compound, case, method, remark, Gibbs free energy barrier at 80 °C (largest rise from the reactants or any preceding minimum) [kJ mol⁻¹], "log₁₀(k_TST/s⁻¹) per bond (80 °C, [etchant] = 1 M)"
cleavage of the W–O bond by HF in water for the WO2(OH)-OWO2OH cluster model of WO3, "2 further explicit waters, etchant at 1 mol/L, a path on which the metal first binds the new group", ωB97M-V/SMD//B3LYP-D4, "this method missed its lab check; the change with temperature is unreliable; a lower path may exist; rough, as its top isn't a saddle; the metal has fewer neighbors than in many solids, so may react far more easily than its film; the metal may hold too few waters; ωB97M-V's barriers on metals are below measured ones; forms with a further bridge, which can be much lower, were left out", 47.4, 5.9